Computed values

Compound, Case, Theory, Remark, Result
"surface-bound Mo(CO)3 on (001)-oriented, Mo/N-terminated beta-phase Mo2N", -, rev-vdW-DF2, "some starts fell apart, so it may be short-lived", longest Mo–C bond in the adsorbed species 2.07 Å
Mo(C6H6)2 adsorbed on Si-terminated tetragonal MoSi2(112) precovered with 15.7 Si per nm², 1.65 nm² cell, rev-vdW-DF2, the search may have missed a lower arrangement of the layer; the layer is metastable, longest Mo–C bond in the adsorbed species 2.30 Å; internal C-C bond length of the adsorbate 1.42 Å